DFT results

At the HSE level, Cs2SI3ClBr2 (space group Fmm2) (remark: doubtful: it includes the strain energy of another functional's geometry) shows a Cs2SCl4Br2–Cs2SI4Br2 mixing energy (I4/mmm endmembers as reference) of 9.343 meV per atom.